Within r2SCAN+rVV10, Cs2TlVSe4 (#121) is found to have an effective mass of electrons of 1.70 mₑ.

Within r2SCAN+rVV10, C8H10BrN3O2 (#9) is found to have an effective mass of electrons of 3.80 mₑ.

Within DFT-r2SCAN, TmMoO4Cl (#12) is found to have an effective mass of electrons of 1.60 mₑ.

Within DFT-r2SCAN, Li4Ca(BO3)2 (#58) is found to have an effective mass of electrons of 0.64 mₑ.

Within r2SCAN+rVV10, C5H5NICl (#11) is found to have an effective mass of electrons of 4.70 mₑ.

Na2Ti4O9 (#12) was studied in DFT-r2SCAN, where its effective mass of electrons equals 2.80 mₑ.

Within r2SCAN+rVV10, SrMgCdCl6 (#163) is found to have an effective mass of electrons of 0.55 mₑ.

IrSI (Pmmn) was studied in r2SCAN+rVV10, where its effective mass of electrons equals 0.40 mₑ.

RbLiWO4 (#9) was studied in DFT-r2SCAN, where its effective mass of electrons equals 0.71 mₑ.

Ra2CeO4 (#55) was studied in DFT-r2SCAN, where its effective mass of electrons equals 48.00 mₑ.

Cs2K5O2Cl3 (#139) was studied in r2SCAN+rVV10, where its effective mass of electrons equals 0.46 mₑ.

Within DFT-r2SCAN, Ba3CaRe2N6 (#164) is found to have an effective mass of electrons of 1.30 mₑ.

NaTl3Mn2Cl8 (#164) was studied in r2SCAN+U+rVV10, where its effective mass of electrons equals 1.20 mₑ.

Within DFT-r2SCAN, LiBaPuO3 (#11) is found to have an effective mass of electrons of 0.65 mₑ.

LuAg(CO3)2 (#15) was studied in DFT-r2SCAN, where its effective mass of electrons equals 0.80 mₑ.

Within DFT-r2SCAN, paradamite (Zn2(AsO4)(OH)) is found to have an effective mass of electrons of 0.37 mₑ.

When CaO (phase not stated) is measured, the electron mass is 0.5 m_e (700 K, Hall mobility). Within DFT-r2SCAN, CaO (#194) is found to have an effective mass of electrons of 0.45 mₑ.

Within r2SCAN+rVV10, Al2TeSe4 (#87) is found to have an effective mass of electrons of 0.91 mₑ.

Rb2SrCdBr6 (#14) was studied in r2SCAN+rVV10, where its effective mass of electrons equals 0.47 mₑ.

Tl3CrSe3 (P21/m) was studied in r2SCAN+rVV10, where its effective mass of electrons equals 0.27 mₑ.

Within r2SCAN+rVV10, PrHBr2 (#160) is found to have an effective mass of electrons of 1.70 mₑ.

C12H22N4 (P-1) was studied in r2SCAN+rVV10, where its effective mass of electrons equals 2.90 mₑ.

Within r2SCAN+rVV10, Re4O9Cl8 (#2) is found to have an effective mass of electrons of 32.00 mₑ.

C5H8N6O (#2) was studied in r2SCAN+rVV10, where its effective mass of electrons equals 3.20 mₑ.